DFT results

B3LYP-D4/C-PCM with no outer waters run on aqueous [Ga(C2O4)2(H2O)2]⁻ ion, octahedral, singlet, ligand bound by 4 carboxyl O; ligand, in any protonation state: oxalate finished: shortest bond length from Ga to the ligand's carboxyl O = 1.956 Å, longest bond length from Ga to the ligand's carboxyl O = 1.976 Å, shortest bond length from Ga to water = 2.050 Å, longest bond length from Ga to water = 2.069 Å
B3LYP-D4/C-PCM with no outer waters run on [Ga(C2O4)(H2O)4]+ in aqueous media, octahedral, singlet, ligand bound by 2 carboxyl O; ligand, in any protonation state: oxalate finished: shortest bond length from Ga to the ligand's carboxyl O = 1.943 Å, longest bond length from Ga to the ligand's carboxyl O = 1.948 Å, shortest bond length from Ga to water = 2.003 Å, longest bond length from Ga to water = 2.038 Å